First-principles data

MoGeSi(110) surface (space group I4mm, #107), film 11.5 angstroms in thickness
functional: rev-vdW-DF2
N(E) within ~0.2 eV of EF: 0.523 states/eV per atom

cadmium selenide CdSe, slab model of the (110) surface, ~8 Å thick
functional: DFT (PBE)
N(E) within ~0.2 eV of EF: 0.070 states/eV per atom

MnP-type NiGe(100) surface, film 5.4 angstroms in thickness
functional: DFT (LDA)
N(E) within ~0.2 eV of EF: 0.661 states/eV per atom

4H-Au
functional: SCAN
N(E) within ~0.2 eV of EF: 0.278 states/eV per atom
average vF: 13.76 10⁵ m/s